First-principles data

MgZn5Ti12O30 (Pm) by r2SCAN -> density 4.25 g/cm³, energy above competing phases 17 meV/atom, cohesive energy 6.09 eV/atom
PaPdGa4Sn (P4/mmm) by r2SCAN -> density 8.95 g/cm³, energy above competing phases 14 meV/atom, cohesive energy 4.01 eV/atom, states at Fermi level 0.52 per eV per atom
lutetium bismuth antimonide (Lu$_{4}$BiSb$_{3}$) (Pm-3m, no. 221) by r²SCAN+rVV10 -> density 9.42 g/cm³, energy above competing phases 4 meV/atom, cohesive energy 4.80 eV/atom, states at Fermi level 0.11 per eV per atom
lanthanum rhodium oxide (LaRhO$_{3}$) (Pnma, no. 62) by r²SCAN+rVV10 -> density 7.75 g/cm³, cohesive energy 6.15 eV/atom [measured: density = 7.866 g/cm³ (perovskite, from unit-cell volume)]
intermetallic K$_{2}$Pt$_{2}$In (P-3m1, no. 164) by r²SCAN+rVV10 -> density 5.31 g/cm³, energy above competing phases 63 meV/atom, cohesive energy 3.62 eV/atom, states at Fermi level 0.62 per eV per atom
CsGa$_{4}$O(OH)$_{3}$F$_{8}$ (P1, no. 1) by r2SCAN -> density 4.60 g/cm³, energy above competing phases 20 meV/atom, cohesive energy 4.22 eV/atom
lithium molybdenum sulfide (Li$_{2}$Mo$_{3}$S$_{4}$) (P-1, no. 2) by r2SCAN -> density 4.77 g/cm³, energy above competing phases 39 meV/atom, cohesive energy 4.58 eV/atom
KPbBiTeO$_{6}$ (P2$_{1}$, no. 4) by r2SCAN -> density 7.52 g/cm³, cohesive energy 3.89 eV/atom
cesium scandium antimonide (CsSc$_{2}$Sb$_{2}$) (I4/mmm, no. 139) by r²SCAN+rVV10 -> density 4.24 g/cm³, energy above competing phases 80 meV/atom, cohesive energy 3.84 eV/atom, states at Fermi level 0.29 per eV per atom
K$_{2}$Ba$_{10}$Si$_{4}$O$_{18}$(O$_{2}$) (P4/m, no. 83) by r2SCAN -> density 5.15 g/cm³, cohesive energy 5.62 eV/atom
intermetallic Pd$_{2}$In$_{3}$Sn (Pn-3m, no. 224) by r2SCAN -> density 8.54 g/cm³, energy above competing phases 5 meV/atom, cohesive energy 3.56 eV/atom, states at Fermi level 0.35 per eV per atom
AlAsO$_{4}$ (Cmmm, no. 65) by r2SCAN -> density 5.13 g/cm³, cohesive energy 5.14 eV/atom [measured: AlAsO4 (alarsite, P3121): density = 3.32 g/cm³]
NaSbTe$_{2}$ (R-3m, no. 166) by r²SCAN+rVV10 -> density 5.36 g/cm³, energy above competing phases -30 meV/atom, cohesive energy 2.77 eV/atom [measured: NaSbTe2 (cubic, Fm-3m): density = 5.24 g/cm³ (calculated from lattice parameters; quenched, metastable)]
HfNb3O6 (R-3) by r2SCAN -> density 6.58 g/cm³, energy above competing phases -16 meV/atom, cohesive energy 7.16 eV/atom
Ca2SeS (P-4m2) by r²SCAN+rVV10 -> density 2.43 g/cm³, cohesive energy 4.61 eV/atom
lanthanum scandium nitride (La$_{4}$ScN$_{5}$) (C2/m, no. 12) by r2SCAN -> density 6.43 g/cm³, energy above competing phases 123 meV/atom, cohesive energy 5.91 eV/atom